formula; symmetry; case; method; true stress σ at a tensile strain of 15% [GPa]; true stress σ at a tensile strain of 17.5% [GPa]; true stress σ at a tensile strain of 20% [GPa]; true stress σ at a tensile strain of 22.5% [GPa]; true stress σ at a tensile strain of 25% [GPa]; true stress σ at a tensile strain of 27.5% [GPa]
InP; F-43m; under a constant hydrostatic tension of 2 GPa, in tension along [100], other stresses relaxed, stress and strain counted from the hydrostatic state; RPBE; 8.58; 9.86; 11.0; 12.0; 12.7; 13.3